{"compound": "clean m-WO3(001)", "system": "ligand transfer O* + SF4 → O-SF3* + F*, which hands F to a top W atom (originally bonded to 5 O), 1.08 nm² cell", "method": "HSE06-D3(BJ)//r2SCAN+rVV10", "remark": "not checked against measurements; a higher saddle may lie on the way; a lower path may exist", "activation energy from the adsorbed state [eV]": 1.60, "saddle-point energy relative to the separated reactants [eV]": 0.93, "reverse barrier [eV]": 0.86, "overall energy barrier (largest energy rise from any state to any later state) [eV]": 1.60}